{"compound": "reduced-density amorphous InGaZnO₄ (ρ = 5.53 g cm⁻³)", "system": "O atom (bonded to 3 In and 1 Zn; 3.86 Å from the defect) at interstitial H (charge -1; as a hydroxyl; nearest metals In at 2.6 Å, Ga at 2.6 Å, Ga at 3.1 Å, In at 3.3 Å and Ga at 3.4 Å)", "method": "LAK on r²SCAN geometries", "remark": "such values missed their lab check; a learned potential made the glass; metals trap two of the electrons, and in HSE06 such forms are almost never as stable as charge +1", "oxygen-17 quadrupolar coupling C_Q [MHz]": 3.43}